Calculated properties

Within HSE06 on r2SCAN geometries, an O atom (bonded to 1 In and 3 Zn; 3.09 Å from the defect) at interstitial H (charge -1; as a hydroxyl; nearest metals Zn at 2.5 Å, Zn at 2.5 Å, Zn at 2.5 Å, Zn at 2.6 Å and Zn at 3.1 Å) in amorphous In-Zn oxide (In:Zn = 1:5) (remark: such values missed their lab check; a learned potential made the glass; it may ionize in a larger cell; metals trap two of the electrons, and in HSE06 such forms are almost never as stable as charge +1) is found to have a C_Q(¹⁷O) of 5.34 MHz.
An O atom (neighbours Ga at 1.84 Å (which has 4 O), Ga at 1.87 Å (4 O), Zn at 2.06 Å (2 O); 3.32 Å from the defect) at an O vacancy (charge 0; the missing O was bonded to 2 Ga and 2 Zn; nearest metals Zn at 1.6 Å, Zn at 1.6 Å, Ga at 1.9 Å, Ga at 2.5 Å and Ga at 3.5 Å) in a-Ga-Zn-O (cation ratio Ga:Zn = 2:1) (1 eV broadening, energy scale calibrated to ZnO's measured peak) was studied in r2SCAN with a full core hole (remark: not checked against measurements; a learned potential made the glass), where its absolute height of the 1st of 3 peaks in the oxygen K-edge absorption spectrum equals 1.27 Mb, its oxygen K-edge photoabsorption cross section at peak 2 of 3 equals 0.95 Mb and its oxygen K-edge X-ray absorption cross section at peak 3 of 3 equals 0.39 Mb.
Interstitial B in diamond-cubic Ge in Fd-3m (charge -1, no free-carrier scattering, 1e20 defects/cm³) was studied in HSE06 (partly with r2SCAN force constants) + T-matrix and Boltzmann transport (remark: the same calculation in r2SCAN missed its lab check on dopants that give free carriers; rough, as its electronic state depends on the k-points), where its average rate of phonon scattering by defects at 0.5 THz equals 0.14 ns⁻¹, its average rate of phonon scattering by defects at 1 THz equals 3.6 ns⁻¹, its average rate of phonon scattering by defects at 1.5 THz equals 64 ns⁻¹, its average rate of phonon scattering by defects at 2 THz equals 110 ns⁻¹, its average rate of phonon scattering by defects at 3 THz equals 81 ns⁻¹ and its average rate of phonon scattering by defects at 4 THz equals 69 ns⁻¹.
Within DD-PBE0 on HSE06 geometries, C on Si's site next to Zr on Si's site in α-quartz SiO2 in P3221 (charge -1, spin 1/2, about C1 symmetry, nucleus: O with 1 C at 1.38 Å and 1 Si at 1.63 Å, 1.38 Å from the atom with the most spin) (remark: a lower, rearranged state exists) is found to have an isotropic hyperfine interaction with the oxygen-17 nucleus of -17.3 MHz, an anisotropic ¹⁷O hyperfine coupling constant b (A∥ = a + 2b) of -17.5 MHz, a ¹⁷O CQ of -8.56 MHz and a local spin population from Voronoi analysis of 0.090 electrons.
MgZnO₂ (Pmc21) with Si replacing 6.25% of the Mg atoms, i.e. 1.3×10²¹ Si atoms per cm³ (ordered alloy, periodic array of neutral dopants, at the undoped r2SCAN lattice, no spin-orbit coupling) was studied in r2SCAN meta-GGA (remark: not checked against measurements), where its EF − E_CBM equals 1.518 eV.
the gas-phase dissociation NbF5(PMe3) → NbF4(PMe3) + F was studied in B2GP-PLYP-D3(BJ)//ωB97X-D3(BJ) (remark: not checked against measurements), where its energy required to break the bond at T = 0 K equals 5.42 eV.
Within PBEsol on rescaled r2SCAN geometries, a freestanding 0.64 nm thick membrane with (111) surface orientation, made of TaC in Fm3̄m (5 atomic layers, both faces Ta-terminated) (remark: not checked against measurements) is found to have a per-atom excess energy E_exc vs. bulk (0 K, extra atoms vs. Ta metal) of 0.501 eV/atom and an excess energy normalised by nominal surface area (T = 0 K, extra atoms referred to tantalum metal) of 2.35 J/m².
Within r2SCAN meta-GGA, an O atom (bonded to 1 In and 2 Ga; 3.53 Å from the defect) at an O vacancy holding one H (charge -1; as H on metal; the missing O was bonded to 1 In, 1 Ga and 2 Zn; nearest metals Zn at 1.9 Å, Zn at 2.0 Å, Ga at 2.0 Å, In at 2.2 Å and Zn at 2.8 Å) in amorphous indium gallium zinc oxide with an atomic ratio of In:Ga:Zn = 1:3:6 (remark: not checked against measurements; a learned potential made the glass; it may ionize in a larger cell; metals trap two of the electrons, and in HSE06 such forms are almost never as stable as charge +1; without the cell's charged background, about 0.2 eV higher per unit of positive charge; with the core hole its sign may differ) is found to have an O 1s BE shift (initial state only) vs. mean O BE of the defect-free film of -0.10 eV and an initial-state contribution to the O 1s binding energy shift, referenced to the same atom with no defect present of -0.32 eV.
Within B3LYP-D4/C-PCM, the second transition state in the aqueous oxidation of the Si-Ge bond of Si(OH)3-Ge(GeH3)3 (a cluster model of SiGe) by peracetic acid (3 further explicit waters, etchant at 1 mol/L, multistep oxidation; at this point: H transfer) is found to have a Si-Ge bond distance (bond to the leaving group) of 2.420 Å and a modulus of the imaginary frequency ωi of 568 cm^-1.
the aqueous HF plus H₃O⁺ etching step breaking the Si-O bond of Si(CH₂Cl)(CH₃)₂-OSiH₃ (silylated oxide or low-k film cluster model) (3 further explicit waters, etchant at 1 mol/L, its parts already together, direct path with no adduct) was studied in r2SCAN-D4/SMD//B3LYP-D4 (remark: this method missed its lab check), where its Gibbs free energy of the reactant complex relative to the separated reactants at 25 °C equals 31.1 kJ mol⁻¹, its Gibbs free energy of the transition state (Si–F formation, Si–O cleavage, 3 H transfers) relative to the separated reactants at 25 °C equals 81.2 kJ mol⁻¹ and its Gibbs free energy of the product complex relative to the separated reactants at 25 °C equals 22.8 kJ mol⁻¹.
Within r2SCAN meta-GGA, diffusion of the pair of substitutional Ti and a vacancy on Ni sites along the Σ5 (310)[001] symmetric tilt grain boundary in CsCl-type NiAl (remark: not checked against measurements) is found to have a segregation energy referenced to the identical defect in bulk NiAl (negative values favor segregation) of -2.04 eV.
Within G0W0 from r2SCAN + r2SCAN relaxation energies, a Cr-for-Zr substitution (CrZr) in zircon-type ZrSiO₄ (remark: less sure for a partly filled d or f shell; the carriers may be the host's own; a charge may not be stable; the host's gap may be too narrow; a doubtful quasiparticle; not converged with the cell's size; not checked against measurements) is found to have a (+2/+1) CTL above the VBM of 0.63 eV.
Within r2SCAN meta-GGA, the Cl–Ti complex (ClC–TiSi) in 4H-SiC (in its lowest form at each charge) (remark: not checked against measurements) is found to have a V_rel (q = +2, EF = VBM) of 15.4 Å3, a relaxation volume for q = +2, EF at the CBM of 16.2 Å3, a formation energy shift per percent of tensile biaxial (001) strain, q = +2, at EF = EV of -599 meV/%, a rate of change of the formation energy with uniaxial-stress tensile strain along [100], q = +2, Fermi energy at the valence band edge, lowest value over orientations of -245 meV/% and an upper limit over orientations of the formation energy vs. tensile strain slope, uniaxial stress along [100], charge +2, Fermi energy at the valence band edge of -228 meV/%.
A Ga atom (neighbours O at 1.87, 1.93, 1.97 and 2.02 Å; H at 1.67 Å; nearest metal Ga at 2.82 Å; 1.67 Å from the defect) at an O vacancy with two H 3.9 and 4.1 Å away (charge 0; as two H on metals; the missing O was bonded to 3 Ga; the metals nearest to the vacant site are Ga at 2.1 Å, Ga at 2.1 Å, Ga at 2.8 Å, Ga at 2.9 Å and Ga at 2.9 Å) in a-In-Ga-O (cation ratio In:Ga = 1:5) was studied in r2SCAN meta-GGA (remark: not checked against measurements; a learned potential made the glass; includes a lasting rearrangement of the glass; with the core hole its sign may differ), where its Ga 1s BE shift (initial state only) vs. mean Ga BE of the defect-free film equals -0.15 eV and its initial-state contribution to the Ga 1s binding energy shift, referenced to the same atom with no defect present equals -0.63 eV.
A Sb-for-Mg substitution (SbMg) in ordered Mg₀.₅Zn₀.₅O in Pmc2₁ (an ordered alloy) was studied in DD-RSH-CAM (remark: the host's gap may be too wide), where its (+3/+1) CTL above the VBM equals 3.27 eV and its (+3/+1) CTL below the CBM equals 2.47 eV.
Within r2SCAN meta-GGA, a vacancy of Y in cubic Y2O3 in Ia-3 (on the Y site with 6 O neighbours at a mean 2.28 Å, net spin 2 μB at charge +1 and 1 μB at charge 0) is found to have a ΔQ in the one-dimensional configuration coordinate diagram (+1/0) of 1.19 amu^½ Å and a largest atomic displacement between the +1 and 0 charge states of 0.05 Å.
Within HSE06 hybrid DFT, a Ta-for-Zr substitution (TaZr) in monoclinic ZrO₂ (charge 0, spin 1/2, about C1 symmetry, nucleus: O with 1 Ta at 2.05 Å and 2 Zr at 2.05 to 2.17 Å, 2.05 Å from the atom with the most spin) is found to have an isotropic hyperfine interaction with the oxygen-17 nucleus of 3.69 MHz, an anisotropic ¹⁷O hyperfine coupling constant b (A∥ = a + 2b) of -2.59 MHz, a ¹⁷O CQ of -1.38 MHz, a quadrupole asymmetry parameter of 0.75, a local spin population from Voronoi analysis of 0.030 electrons and a s-projected spin magnetization within the atom's PAW sphere of -0.001 electrons.
Within DFT (PBEsol), randomly distributed Ar_Mo substitutional defects in Mo in Im3̄m (6.0 per 100 lattice sites) is found to have a mass density of 9.96 g/cm^3 and a volume change relative to the perfect crystal with the same number of lattice sites (uncertainty at least 0.5 percentage points) of 1.4 %.
the aqueous [Sr(C₂H₇O₇P₂)(H₂O)₇]⁺ ion (capped square antiprismatic, singlet, ligand bound by 2 phosphoryl O, protonated at alcohol O and phosphoryl O ×3; ligand, in any protonation state: 1-hydroxyethane-1,1-diphosphonate) was studied in ωB97M-V/SMD//B3LYP-D4 with no outer waters, where its highest occupied MO energy equals -10.187 eV, its LUMO energy level (E_LUMO, potentially a diffuse state) equals 0.359 eV, its gas-to-solution transfer energy (continuum solvent model) equals -427.7 kJ mol⁻¹ and its electric dipole moment μ (centre-of-mass origin) equals 19.85 D.
a Si vacancy near the interface of HfO₂/SiO₂ on (110)-oriented Si (2.8 Å into the Si from interface 1, the upper (110) face of Si against SiO2, at a site bonded to 4 Si) was studied in HSE06 hybrid DFT (remark: one site in one model; this method missed its lab check), where its Fermi-contact term A_iso for Si-29, atom of highest spin density, q = -1 equals -643.2 MHz.
Within r2SCAN meta-GGA, an In atom (bonded to 5 O; 2.89 Å from the defect) (the lower in coupling of 2 such) at interstitial H (charge -1; as H on metal; nearest metals In at 1.8 Å, Ga at 2.3 Å, In at 2.9 Å, In at 2.9 Å and In at 3.7 Å) in amorphous indium gallium zinc oxide with an atomic ratio of In:Ga:Zn = 10:1:1 (remark: such values missed their lab check, which had only other elements; a learned potential made the glass; usually not the lowest form at this charge) is found to have a quadrupole coupling constant C_Q of ¹¹⁵In of -224 MHz and a η (EFG) of 0.66.
Within LAK on r2SCAN geometries, heavily sulfur-doped GaAlAs₂ (P-4m2) with 6.25% arsenic-site substitution (1.4×10²¹ cm⁻³) (ordered alloy, periodic array of neutral dopants, at the undoped r2SCAN lattice, no spin-orbit coupling) (remark: not checked against measurements) is found to have a number of conduction-band electrons per donor of 1.
Within r2SCAN meta-GGA, an Ag-for-Mg substitution (AgMg) in MgO (net spin 1 μB at charge +2 and 2 μB at charge +1) (remark: one charge would lose its carrier to a band; from an extrapolated curve; such barriers missed their lab check, and real ones can be far lower) is found to have a non-radiative hole-capture barrier by Marcus theory, starting from charge state +1 of 0.33 eV.
A Co-for-La substitution (CoLa) in A-type La₂O₃ (net spin 3 μB at charge -1 and 2 μB at charge -2, in a metastable form at charge -1) was studied in HSE06 hybrid DFT (remark: it has rearranged away from the named sites), where its ΔQ in the one-dimensional configuration coordinate diagram (-1/-2) equals 3.21 amu^½ Å and its largest atomic displacement between the -1 and -2 charge states equals 0.26 Å.
Within r2SCAN molecular dynamics, one impact of a neutral 25 eV Kr atom on isolated graphene monolayer (incident along the normal, aimed at a point 0.1 Å from the highest C atom, on a line that passes 0.10 Å from C at the top and 1.36 Å from C at the top, slab at 0 K) (remark: not checked against measurements; one trajectory, not a mean) is found to have a residual broken-bond count in the slab of 0.00.
Within rev-vdW-DF2, Pd(111) with adsorbed N₂O and no other surface species or termination layer (coverage 0.95 per nm², intact) (remark: the same calculation in r2SCAN+rVV10 missed its lab check) is found to have a binding energy to the surface (negative if bound) of -0.30 eV.
the cleavage of N₂H₄* into NH₂NH* and H* on the (0001) face of ruthenium predosed with 1.3 chd per square nanometre (1.59 nm² cell, chd: 1,3-cyclohexadiene) was studied in harmonic transition-state theory on RPBE//rev-vdW-DF2 (remark: the search may have missed a lower arrangement of the layer; any barrier to entering the layer is left out), where its common logarithm of the reaction probability per surface collision from the gas phase at 300 °C, layer blocking not included equals -6.1.
Be+Sn co-substituted rocksalt AlN (cation-site fractions: 12.5% Be, 12.5% Sn) (stress-free, one quasi-random Al36Be6Sn6N48 cell) was studied in DFT-LDA (remark: not checked against measurements), where its cell length a equals 4.089 Å.
Within PBEsol on r2SCAN geometries, an extra Mo atom in amorphous ZrO2 (mean over cells' lowest sites) (remark: not checked against measurements; a learned potential made the glass) is found to have a (+6/+5) CTL above the VBM of 1.18 eV, a (+5/+4) CTL above the VBM of 1.77 eV and a (+4/+3) CTL above the VBM of 2.22 eV.
Within HSE06 hybrid DFT, the Ag interstitial (Agᵢ) in beta-Si₃N₄ (charge -2, spin 1/2, about Cs symmetry, nucleus: Si with 4 N at 1.67 to 1.74 Å, 5.55 Å from the atom with the most spin) (remark: this charge is never the stable one; the isotropic part lacks core polarization) is found to have a ²⁹Si Fermi contact term of -13.3 MHz and an anisotropic ²⁹Si hyperfine constant b (A∥ = a + 2b) of -0.81 MHz.
Mo₆₀Si₁₅C₂₅ in the amorphous state (melt-quenched, atoms at rest) was studied in LDA + Kubo-Greenwood on PBEsol geometries (remark: the same calculation in r2SCAN missed its lab check on glasses; some light atoms bonded to each other; a learned potential made the glass), where its zero-temperature resistivity equals 155 μΩ-cm.
Within RPBE, Pt diffusion along the coincidence interface of Cu(111) with β-Si3N4(0001) (matched at 9:1 surface cells, rotated by 0°, Si3N4 strained by -0.3% and -0.3%) (remark: the same calculation in r2SCAN missed its lab check; an idealized interface; may depend on the cell's width) is found to have a diffusion barrier of the Pt interstitial or interstitialcy along [1̄01] of 1.97 eV and a diffusion barrier of the Pt interstitial or interstitialcy along [12̄1] of 1.97 eV.